Simulation summary

When tetragonal MnRu5Al4 (P4/mmm) is calculated with MACE-MPA-0 (machine-learned potential) (remark: without LO-TO splitting), the top optical phonon is 326 cm-1.
We ran SevenNet-0 (machine-learned potential) on monoclinic IrCu3 (C2/m) (remark: without LO-TO splitting) and found that its top optical phonon is 237 cm-1.
When monoclinic C4H12Br4CuN2 (C2/c) is calculated with rVV10 (remark: without LO-TO splitting), the top optical phonon is 3147 cm-1.
When monoclinic CoCrRhSe4 (Cm) is calculated with PET-OMat-S (machine-learned potential) (remark: without LO-TO splitting), the top optical phonon is 249 cm-1.
We ran PET-MAD-S 1.6+D3(BJ) (machine-learned potential) on Li3CuCl4 (R3m) (remark: without LO-TO splitting) and found that its top optical phonon is 423 cm-1.
We ran DFT-PBEsol on rhombohedral CoSnH6 (R-3) (remark: without LO-TO splitting) and found that its top optical phonon is 1846 cm-1.
We ran DFT-PBEsol on rhombohedral CaZrN2 (R-3m) (remark: without LO-TO splitting) and found that its top optical phonon is 603 cm-1.
We ran DFT-PBEsol on trigonal Mg6Ir2Ag (P-3m1) (remark: without LO-TO splitting) and found that its top optical phonon is 332 cm-1.
We ran PET-OMat-S (machine-learned potential) on tetragonal Ru2CoAl3 (P4/mmm) (remark: without LO-TO splitting) and found that its top optical phonon is 360 cm-1.
We ran SevenNet-0 (machine-learned potential) on orthorhombic GdAuOS (Cmme) (remark: without LO-TO splitting) and found that its top optical phonon is 452 cm-1.
We ran r2SCAN+D3(BJ) on montroydite (HgO) (Pnma) (-1.5% strain applied along the [100] axis) (remark: without LO-TO splitting) and found that its top optical phonon is 576 cm-1.
We ran DFT-PBEsol on cubic perovskite CsHgCl3 (remark: without LO-TO splitting) and found that its top optical phonon is 225 cm-1.
We ran SevenNet-0 (machine-learned potential) on triclinic Lu2ScAgO6 (P-1) (remark: without LO-TO splitting) and found that its top optical phonon is 585 cm-1.
We ran rigid-ion Morse (force field) on orthorhombic NiGeO3 (Cmcm) (remark: without LO-TO splitting) and found that its top optical phonon is 858 cm-1.
When tetragonal Ti2MnPt2CuAl2 (P-4m2) is calculated with MACE-MPA-0 (machine-learned potential) (remark: without LO-TO splitting), the top optical phonon is 297 cm-1.
We ran DFT-PBEsol on monoclinic BaSr2ZnTe4 (P2/m) (remark: without LO-TO splitting) and found that its top optical phonon is 161 cm-1.